Simulation summary

crystal, case, theory, remark, net energy change on reversing the polarization from down to up [J/m²]
Pt(111)/Pca2_1-Hf0.5Zr0.5O2(111)/Pt(111) junction in short circuit, "6 cation planes thick, ordered alloy, fcc Pt strained to fit the film, abrupt single-domain model, polarization counted from cubic fluorite, with 1/2 O removed and 1/2 N added for each outermost cation at its top interface", LDA on r2SCAN+rVV10 geometries, not checked against measurements; an electrode reconstructed; an energy is sensitive to the k-mesh, 0.28